Computed values

tetragonal Ga6Nd in P4/nbm / r²SCAN+rVV10 / density: 6.90 g/cm³ / energy above competing phases: -27 meV/atom / states at Fermi level: 0.12 per eV per atom
orthorhombic Cu3Se2S in Cmcm / r²SCAN / bulk modulus: 77 GPa
Ca2CeO4 in Pbam, (010) surface / the study of adsorption in HSE06+D4 (starting from r²SCAN's structures) / adsorption energy of H by HSE06+D4: -0.21 eV
rhombohedral AlZnAsS in R3m / r²SCAN / density: 3.89 g/cm³ / energy above competing phases: 3 meV/atom / cohesive energy: 3.52 eV/atom
wurtzite magnesium selenide in P63mc, (21-30)-oriented surface / r²SCAN / surface energy: 0.52 J/m2
orthorhombic Au6Cu5 in Immm / r²SCAN / net magnetic moment: 0.00 μB/atom
WNi3 in Pmmn / r²SCAN+rVV10 / net magnetic moment: 0.00 μB/atom
monoclinic Zr2Y2N3 in C2/m / r²SCAN / bulk modulus: 165 GPa
ZnB2C8N8 in P-3m1 / r²SCAN+rVV10 / volume: 14.9 Å³/atom
triclinic Pt5Ni6 in P1 / r²SCAN / net magnetic moment: 0.63 μB/atom
monoclinic Be35CuSe36 in Cm / r²SCAN / density: 4.07 g/cm³ / energy above competing phases: 90 meV/atom / cohesive energy: 3.99 eV/atom
hexagonal AlLu4N3 in P63/mmc, (10-12)-oriented surface / r²SCAN+rVV10 / work function: 3.08 eV